DFT results

Formula, Case, Theory, Remark, Result
α-cristobalite SiO2(101) with 4.9 single silanols per nm², "reaction O-SiH2(NHtBu)* + OH → O-SiH(NHtBu)* + H2O (hydrogen abstraction by a radical; following O-H* + SiH2(NHtBu)2 → O-SiH2(NHtBu)* + tBuNH2; the grafted Si is bonded to one O of the surface), 1.63 nm² cell", HSE06-D3(BJ)//r²SCAN+rVV10, not checked against measurements, "final-state energy with the by-product desorbed, referenced to the isolated reactants -1.28 eV; ΔE (separated reactants → adsorbed products, before desorption) -1.43 eV; desorption energy of the gaseous byproduct 0.16 eV"
(111) face of bare silver, "ordered monolayer of the carboxylic acid C12H24O2 (R-COOH → RCOO* + ½ H2, R = undecyl), 2-molecule cell, 5.56 molecules/nm²", r²SCAN+rVV10 on rev-vdW-DF2 geometries, this kind of calculation missed its lab check; such changes were mostly too negative, ΔΦ -0.16 eV